Simulation summary

BaGa₂O₄ (space group No. 182) by r²SCAN (remark: has imaginary modes) -> electronic dielectric constant 3.21, optical refractive index 1.79, birefringence δ 0.015, normal-incidence reflectivity from ε∞ 0.080, electronic polarizability volume 11.3 Å³ per formula unit, maximum polar-mode LO frequency ωLO 881 1/cm
Li2PbO3 (space group C2/c) by HSE -> electronic dielectric constant 4.05, optical refractive index 2.01, birefringence δ 0.195, normal-incidence reflectivity from ε∞ 0.113, electronic polarizability volume 7.82 Å³ per formula unit